First-principles data

Within HSE06, In2Al2PSb3 in R3m (-1% biaxial strain in the (0001) plane) is found to have a density of states within about 0.2 eV of the Fermi energy of 0.025 states/eV per atom, a strain energy of 2.099 meV per atom and an avg. in-plane stress (+ = tension) of -1.145 GPa.

tetragonal Au<sub>2</sub>CaSi<sub>2</sub> in No. 139 (on the lattice of CaAu2Ge2) was studied in r2SCAN (remark: without LO-TO splitting), where its top zone-centre optical mode equals 361 1/cm.

Within WC, CuAlSSe in Cc is found to have a conduction-band effective mass of 0.16 m0.

Within r2SCAN, tetragonal Au<sub>2</sub>Cd<sub>3</sub>Ir in No. 123 is found to have a density of states within about 0.2 eV of the Fermi energy of 0.388 states/eV per atom, a Drude plasma energy ħω_p averaged over directions of 6.141 eV, an ω<sub>p</sub> (basal plane) of 6.023 eV, a bare c-axis plasma frequency ω<sub>p</sub>,c of 6.371 eV, a direction-averaged ρλ of 11.75 10⁻¹⁶ Ω m² and a resistivity–mean free path product in the basal plane of 11.64 10⁻¹⁶ Ω m².